{"formula": "Co2NiIrAl4", "sg": "R-3m", "xc": "DFT (r2SCAN)", "normalized volume derivative of the magnetic moment, (V/M)(dM/dV)": 1.61, "incompressibility K [GPa]": 183}
{"formula": "LiTl3V2Cl9", "sg": "C2/m", "xc": "r2SCAN+U", "Weiss temperature [K]": 58}
{"formula": "Sr2MgRhO5", "sg": "Cmc2_1", "xc": "DFT (r2SCAN)", "CBM effective mass [m₀]": 3.00}
{"formula": "Cu2O (cuprous oxide)", "sg": "Fd-3m", "xc": "DFT (r2SCAN)", "average Bader charge of Cu [e]": 0.59, "average Bader charge of O [e]": -1.17}
{"formula": "MgRh3Ir2", "sg": "C2/m", "xc": "DFT (r2SCAN)", "N_4d(EF) of Rh in states/(eV·Rh atom)": 1.01, "N_5d(EF) of Ir in states/(eV·Ir atom)": 1.09}
{"formula": "Na4LiCuF8", "sg": "Cmmm", "xc": "DFT (r2SCAN)", "E_above_hull [meV atom⁻¹]": 36, "E_coh per atom [eV/atom]": 3.85, "ρ_calc [g/cm3]": 2.84}
{"formula": "RaCl2·2H2O", "sg": "P2_1/c", "xc": "DFT (r2SCAN)", "heat of formation [eV/atom]": -1.67, "experimental value": "RaCl2(H2O)2 (phase not stated): formation enthalpy = -1464 kJ/mol (298 K)"}
{"formula": "Sc2InC", "sg": "R-3m", "xc": "DFT (r2SCAN)", "absorption cross section per unit volume of a small sphere in water from 400 to 700 nm [μm²/μm³]": 17, "absorption cross section per unit volume of a small sphere in water from 700 to 1350 nm [μm²/μm³]": 6.2}
{"formula": "W2Ga3Al4", "sg": "C2/m", "xc": "DFT (r2SCAN)", "DOS at EF with SOC [per eV per atom]": 0.24}
{"formula": "Sc3I7Cl", "sg": "Cm", "xc": "r2SCAN+rVV10", "minimum scandium–chlorine bond distance d_min [Å]": 2.63, "minimum scandium–iodine bond distance d_min [Å]": 2.86}
{"formula": "C8H8AgN3O3", "sg": "P-1", "xc": "r2SCAN+rVV10", "second-order elastic constant C11 [GPa]": 24.0, "second-order elastic constant C12 [GPa]": 11.1, "second-order elastic constant C13 [GPa]": 19.1, "second-order elastic constant C22 [GPa]": 38.3, "second-order elastic constant C23 [GPa]": 24.9, "second-order elastic constant C33 [GPa]": 50.2}
{"formula": "HfZr3Bi2P2", "sg": "P3m1", "xc": "DFT (r2SCAN)", "avg. Bader vol. (Hf) [Å³]": 14.8, "avg. Bader vol. (Zr) [Å³]": 15.1, "avg. Bader vol. (Bi) [Å³]": 33.1, "avg. Bader vol. (P) [Å³]": 24.1}
{"formula": "SrNiZrS3", "sg": "Cmcm", "xc": "DFT (r2SCAN)", "reflectance at 450 nm [%]": 34, "reflectance at 550 nm [%]": 35, "reflectance at 633 nm [%]": 38, "reflectance at 650 nm [%]": 38}
{"formula": "Cs2UNp2S6", "sg": "C2/m", "xc": "r2SCAN+rVV10 shifted to the HSE06 gap", "refractive index at 589 nm in a direction 3° from the b axis": 2.37, "refractive index at 589 nm normal to the ab plane": 2.13, "n(589 nm) at 4° from the a axis": 2.87}
{"formula": "KLa2OsO6", "sg": "P2_1/c", "xc": "DFT (r2SCAN)", "volume [Å³/atom]": 15.0}
{"formula": "Zr2RhGa2", "sg": "C2/m", "xc": "DFT (r2SCAN)", "interband ε2 at 0.5 eV": 61, "interband ε2 at 0.75 eV": 45, "interband ε2 at 1 eV": 39, "interband ε2 at 1.25 eV": 29, "interband ε2 at 1.5 eV": 25, "interband ε2 at 2 eV": 16}